Calculated properties

[r²SCAN+rVV10] (BrF4)(AsF6) [P-1, #2]: average net Bader charge per As atom = 3.25 e, average net Bader charge per Br atom = 2.61 e, average net Bader charge per F atom = -0.59 e
[r²SCAN] Rb7CuAu4O2 [Immm]: average net Bader charge per Rb atom = 0.78 e, average net Bader charge per Cu atom = 0.38 e, average net Bader charge per Au atom = -0.80 e, average net Bader charge per O atom = -1.33 e
[r²SCAN] CaCuCrSe3 [P2_1/m, #11]: average net Bader charge per Ca atom = 1.50 e, average net Bader charge per Cu atom = 0.27 e, average net Bader charge per Cr atom = 1.28 e, average net Bader charge per Se atom = -1.02 e
[r²SCAN+rVV10] In6IrSe2S [P1, #1]: average net Bader charge per In atom = 0.69 e, average net Bader charge per Ir atom = -1.26 e, average net Bader charge per Se atom = -0.94 e, average net Bader charge per S atom = -1.01 e
[r²SCAN+rVV10] CsBiSn2Br8 [P-1, #2]: average net Bader charge per Cs atom = 0.86 e, average net Bader charge per Bi atom = 1.53 e, average net Bader charge per Sn atom = 1.18 e, average net Bader charge per Br atom = -0.59 e
[r²SCAN] CuNb2O6 [Pbcn, #60]: average net Bader charge per Cu atom = 1.31 e, average net Bader charge per Nb atom = 2.84 e, average net Bader charge per O atom = -1.17 e
[r²SCAN] Sc4AuC2S [P-6m2, #187]: average net Bader charge per Sc atom = 1.73 e, average net Bader charge per Au atom = -1.13 e, average net Bader charge per C atom = -2.19 e, average net Bader charge per S atom = -1.40 e
[r²SCAN] Ca3Ir2Ga3 [Pnma, #62]: average net Bader charge per Ca atom = 1.37 e, average net Bader charge per Ir atom = -1.78 e, average net Bader charge per Ga atom = -0.19 e
[r²SCAN] Ti2AgZn [P4/mmm, #123]: average net Bader charge per Ti atom = 1.03 e, average net Bader charge per Ag atom = -0.99 e, average net Bader charge per Zn atom = -1.06 e
[r²SCAN+U] KLiPuCl5 [C2/c]: average net Bader charge per K atom = 0.89 e, average net Bader charge per Li atom = 0.91 e, average net Bader charge per Pu atom = 2.08 e, average net Bader charge per Cl atom = -0.77 e
[r²SCAN+rVV10] C12H12CoO6 [P21/c]: average net Bader charge per Co atom = 1.49 e, average net Bader charge per H atom = 0.26 e, average net Bader charge per C atom = 0.25 e, average net Bader charge per O atom = -1.27 e
[r²SCAN] CaLa2MgNi [P4/mmm, #123]: average net Bader charge per Ca atom = 0.90 e, average net Bader charge per La atom = 0.56 e, average net Bader charge per Mg atom = 0.69 e, average net Bader charge per Ni atom = -2.58 e